Q: What does LDA on r2SCAN+rVV10 geometries give for a free-standing (111) film of 6 cation layers cut from polar orthorhombic (Pca21) ZrO2 (polar axis c, with 1 × (OH⁻ added on the positive face and H⁺ added on the negative face), doped with 2 Gd for Zr and 1 O vacancy per 46 Å² cell, dopants in the middle layers) (remark: not checked against measurements; the doped film is only metastable)?
A: The E_sol vs. Gd2O3 (bixbyite, consumed) and ZrO2 (monoclinic, released) is 0.045 eV per Gd.